DFT results

At the r2SCAN-L level, HfZr₂Ga₂ in P4/mbm, tetragonal shows a V/N of 20 Å³/atom.